Simulation summary

According to DFT-PBEsol, KClF₂ [C2/m] has a mean K-site bond distance (CN = 6) of 2.681 Å.

At the DFT-PBEsol level, K2AuCoO4 [Pm] shows a mean K-site bond distance (CN = 6) of 2.778 Å.

At the hybrid DFT (HSE06) level, Cs₂RbKF₄ [P2/m] shows a mean K-site bond distance (CN = 6) of 2.796 Å.

At the DFT (r2SCAN) level, KTaF₆ [Fm3̄m] (at the lattice parameters of TlTaF₆) (remark: doubtful: two programs disagree under PBEsol) shows a mean K-site bond distance (CN = 6) of 2.804 Å.

According to DFT (r2SCAN), K₆Au₂IBr₃ [C2] has a mean K-site bond distance (CN = 6) of 3.360 Å.